Task: estimate the SevenNet-0 (machine-learned potential) result for neutral lithium at an interstitial site in LaYO3 in P3m1 (30-atom cell, from the pure elements).
Answer: E_f 0.63 eV

Q: What does DFT-LDA give for a neutral tellurium-site vacancy (site 4 of 6) in BiSb3Te6 in P1 (30-atom cell, from the pure elements) (remark: doubtful: it includes the strain energy of another functional's geometry)?
A: The E_f is 1.53 eV.

Task: estimate the DFT (PBEsol) result for a neutral silicon-site vacancy (site 3 of 5) in SnSi5C6 in P3m1 (36-atom cell, from the pure elements) (remark: doubtful: it includes the strain energy of another functional's geometry).
Answer: E_f 7.64 eV

Q: What does DFT (PBE) give for neutral oxygen at an interstitial site in 4H-SiC (under -0.75% of biaxial strain in the (0001) plane, 32-atom cell, C-rich)?
A: The E_f is 1.40 eV.

Q: What does DFT (PBEsol) give for a neutral germanium-site vacancy in GeSi2O6 in C2 (36-atom cell, from the pure elements)?
A: The E_f is 12.85 eV.

Q: What does DFT (PBEsol) give for neutral interstitial hafnium in Hf2TiNiSi8 in Pm (24-atom cell, from the pure elements)?
A: The E_f is 2.35 eV.

Q: What does PBE+D3(BJ) give for a neutral indium-site vacancy (site 2 of 3) in In3GaSe2S2 in P3m1 (under +1.5% of biaxial strain in the (0001) plane, 32-atom cell, from the pure elements)?
A: The E_f is 2.56 eV.

Task: estimate the DFT (PBEsol) result for neutral copper at an interstitial site in wurtzite AlAs (36-atom cell, Al-rich).
Answer: E_f 1.75 eV

Task: estimate the PBE+D3(BJ) result for a neutral P-on-Cl antisite (site 3 of 3) in Ca6PBiCl6 in P4/mmm (28-atom cell, from the pure elements) (remark: doubtful: it includes the strain energy of another functional's geometry).
Answer: E_f 4.76 eV

Task: estimate the SCAN result for a neutral N vacancy in InN in F-43m (32-atom cell, In-rich) (remark: doubtful: it includes the strain energy of another functional's geometry).
Answer: E_f 1.53 eV

Q: What does DFT (PBEsol) give for neutral fluorine at an interstitial site in Mg2CdZnO4 in P4/mmm (32-atom cell, from the pure elements)?
A: The E_f is -0.23 eV.

Q: What does DFT (PBEsol) give for a neutral Y-on-Sc antisite (site 3 of 3) in YSc3O6 in R3 (40-atom cell, from the pure elements)?
A: The E_f is 0.43 eV.